DFT results

rhombohedral sodium niobate (NaNbO₃) in R3m, +1.6% (0001) biaxial strain / RPBE / calculated bandgap energy: 2.4 eV [observed: unstrained NaNbO3 (Pbcm): band gap 3.4 eV (approximate typical value)]
Hf4VCN4 in R3m / r²SCAN / density of states within about 0.2 eV of the Fermi energy: 0.422 states/eV per atom
orthorhombic NbW in Cmmm / GGA-PBEsol / density of states within about 0.2 eV of the Fermi energy: 0.605 states/eV per atom / average Fermi velocity: 7.715 10⁵ m/s
monoclinic Mg₂SSe in Cm / GGA-PBEsol / electron effective mass: 0.22 m₀
rhombohedral cadmium zirconate (CdZrO₃) in R3c, +1% (101̄0) biaxial strain / MACE-MPA-0+D3(BJ) (machine-learned potential) / cell volume per atom: 13 A^3/atom
tetragonal BrCsFTl in P4mm / GGA-PBE / ⟨ε∞⟩: 3.134
tetragonal NbO₆Sr₂Zr in P4/mmm / AM05 / density of states within about 0.2 eV of the Fermi energy: 0.210 states/eV per atom
trigonal HfSe₄W in P3m1 / GGA-PBE / density of states within about 0.2 eV of the Fermi energy: 0.298 states/eV per atom
GaIn₃S₄, isolated sheet, under an in-plane biaxial strain of +0.5% / GGA-PBEsol / electron effective mass: 0.23 m₀
hematite (iron(III) oxide), +4.5% equibiaxial strain in (0001), other strain components zero / r²SCAN / average nearest-neighbour interatomic distance: 1.969 Å / shortest bond length from O to its first coordination sphere: 1.969 Å / longest O–X distance (X = first-shell neighbor): 1.969 Å
BN, sheet, +0.75% biaxial strain in its plane / GGA-PBEsol (remark: without LO-TO splitting) / highest-frequency Γ mode without LO–TO splitting: 1318 1/cm
trigonal GaIn₂Sb₃ in P3m1 / PET-OMAD-S (machine-learned potential) / lowest ω_opt(Γ) (< 0 if imaginary): 34.23 1/cm